| Compound | Case | Functional | Remark | Forward energy barrier measured from the nearest reactant-side minimum along the reaction path [eV] | Reverse activation barrier from the local minimum immediately after the transition state [eV] |
|---|---|---|---|---|---|
| SiHOC(CH₃)(CHC(CH₃)(O))* → SiH* + acac* on Ru(101̄1) | acac: acetylacetonate | non-spin-polarized r²SCAN+rVV10//rev-vdW-DF2 | the same calculation in rev-vdW-DF2 missed its lab check; these minima needn't be the lowest | 0.079 | 0.261 |